## isolated Ag adatom at the B-type step (triangular microfacet) on Pt(111)
GGA-PBEsol results
distance to the nearest Pt atom (at the step's foot): 2.68 Å
Bader charge (at the step's foot): 0.25 e
magnitude of its Hirshfeld spin moment (at the step's foot): 0.00 μB